According to r2SCAN+rVV10, an O atom (bonded to 2 O) of intact adsorbed O3 on clean Si0.5Ge0.5(100)-p(2×2) with buckled dimers (adsorbate coverage of 0.82 per nm²) (remark: one random arrangement of the alloy; at best metastable, as a reacted form is lower) has a minimum O–O bond length of 1.40 angstrom, a longest O-O bond distance of 1.53 angstrom and a z coordinate relative to the highest non-hydrogen atom of the slab without adsorbate of 1.6 angstrom.